Computed values

At the r²SCAN level, a neutral Al-site vacancy in InAlPSb (Pmm2) (32-atom cell, from the pure elements) shows a formation enthalpy of 3.21 eV.
According to PET-MAD-S 1.6 (machine-learned potential), KNa3In2Al2 (P-4m2) has a bulk elastic modulus of 27 GPa.